DFT results

- 4H-SiC in P63mc, Cl on C's site next to vanadium (V, which isn't a vacancy) on Si's site, 4H polytype, charge +1, spin 3/2, on the quasi-cubic site of C and the quasi-cubic site of Si, about Cs symmetry, nucleus: C with 4 Si at 1.87 to 1.89 Å, 5.9 Å from the atom with the most spin: hybrid DFT (HSE06) A_iso(¹³C) 9.69 MHz, anisotropic ¹³C HFC A_aniso (A∥ = A_iso + 2A_aniso) 0.46 MHz, site spin magnetisation (Voronoi-cell integration) 0.027 electrons, integrated s spin density inside the atomic PAW sphere 0.004 electrons, integrated p spin density inside the atomic PAW sphere 0.004 electrons